Computed values

Within PBEsol ΔSCF on r2SCAN+rVV10 geometries, a Ti atom (in HI2OTi; bonded to O and 2 I, and to 2 O of the surface) of the adsorbed product of the step O-TiI3* + H2O → O-TiI2(OH)* + HI (earlier: TiI4 binds at O-H and loses I as HI) on hydroxylated (001) surface of anatase TiO$_2$ with 4.7 terminal OH groups per nm² (coverage 0.78 per nm²) (remark: its lab check passed, but had no case like this; the real surface's full reconstruction is left out; its calibration, in a metal, may not carry over; the product may have lower forms; less sure for a transition metal in a compound) is found to have a binding energy E$_b$ of the titanium 2p3/2 level with respect to the vacuum level of the surface without adsorbates (calibrated to one measured line) of 462.29 eV.
A surface Ti atom (bonded to 8 Si, and to S of the adsorbate; level with the adsorbate-free surface's top heavy atom) beside reacted SO2 (split into 2 × O (on Si and Ti) and S (on Si and Ti)) on clean C54-TiSi$_2$(001) (coverage 0.64 per nm²) was studied in r2SCAN ΔSCF on r2SCAN+rVV10 geometries (remark: its lab check passed, but had no case like this; the thin slab distorts; the surface is metastable, as it has a lower form; its calibration, in a metal, may not carry over; other products may be lower), where its E$_B$(Ti 2p3/2) (E$_F$ = 0, calibrated to one experimental line) equals 453.97 eV.
A surface Ti atom (bonded to 9 Ti, and to 3 C, O and Mo of the adsorbate; 0.1 Å above the adsorbate-free surface's top heavy atom) beside reacted Mo(CO)6 (split into C4MoO4 (on Ti), C (on Ti), O (on Ti) and CO (on Ti)) on clean Ti(0001) (coverage 0.84 per nm²) was studied in r2SCAN ΔSCF on r2SCAN+rVV10 geometries (remark: its lab check passed, but had no case like this; other products may be lower), where its E$_B$(Ti 2p3/2) (E$_F$ = 0, calibrated to one experimental line) equals 454.01 eV, its XPS chemical shift of Ti 2p3/2 from the substrate component equals 0.29 eV, its Ti 2p3/2 initial-state shift vs. the substrate line equals 0.02 eV and its Ti 2p3/2 core-level shift from the substrate line (final-state part only) equals 0.27 eV.
Within r2SCAN ΔSCF on r2SCAN+rVV10 geometries, a surface Ti atom (bonded to 5 N, and to Br of the adsorbate; 0.1 Å below the adsorbate-free surface's top heavy atom; one of 3 alike) beside reacted SiBr4 (split into Br3Si (on Ti) and Br (on Ti)) on bare TiN(100) (coverage 0.86 per nm²) (remark: its lab check passed, but had no case like this; its calibration, in a metal, may not carry over; other products may be lower) is found to have an E$_B$(Ti 2p3/2) (E$_F$ = 0, calibrated to one experimental line) of 454.96 eV.